the study of adsorption in HSE06+D4 (starting from r²SCAN's structures) predicts that the (11-21) surface of Zr6NiGa2 in P-62m (remark: on one of two sides that nearly tie) has an adsorption energy ΔE_N calculated with HSE06+D4 of -3.33 eV.

the study of adsorption in HSE06+D4 (starting from r²SCAN's structures) gives tetragonal tungsten disilicide(001) surface in #139 an adsorption energy ΔE_N calculated with HSE06+D4 of -0.93 eV, an adsorption energy ΔE_O calculated with HSE06+D4 of -0.38 eV and an E_ads(N) − E_ads(O) (HSE06+D4) of -0.542 eV.

the study of adsorption in HSE06+D4 (starting from r²SCAN's structures) predicts that orthorhombic NbGaGe(131) surface in #63 has an adsorption energy ΔE_N calculated with HSE06+D4 of -0.95 eV.